DFT results

* In5N3P2 (R3m, No. 160): r²SCAN volume 19.3 Å³ per atom
* In3Ga2Bi5 (P4/mmm, No. 123): PBEsol volume 26.7 Å³ per atom
* CrPt9Ag2 (P4/mmm, No. 123), AFM stacking of FM (001) layers: r²SCAN density of states within about 0.4 eV of the Fermi level 0.953 states/eV per atom, largest spin moment on one atom 3.095 μB, energy relative to the ferromagnetic start 15.80 meV per Cr atom
* Cs2La2OSe3 (P3m1, No. 156): PBEsol electron effective mass 0.67 electron masses
* Cd4SnSe2Te3 (R3m, No. 160): PET-OMAD-S (machine-learned potential) shear modulus (Hill average) 22.68 GPa, Young's modulus (Hill average) 59.85 GPa, elastic constant C11 84.92 GPa, elastic constant C12 37.43 GPa, elastic constant C13 43.72 GPa, elastic constant C33 77.09 GPa
* TiSHCl (R3m, No. 160), (0001) biaxial strain, ε = -1.6%: r²SCAN+D3(BJ) volume 14.2 Å³ per atom
* PICl6 (P-421m), at 4 GPa: TASK reflectance at 589 nm 11.03 %, refractive index at 589 nm 1.994, extinction coefficient at 589 nm 0.000, refractive index at 193 nm 1.499, extinction coefficient at 193 nm 0.632
* SiH2Br2 (C2/c, No. 15), P = 6 GPa: rVV10 hole mass (harmonic mean over directions) 1.135 m_e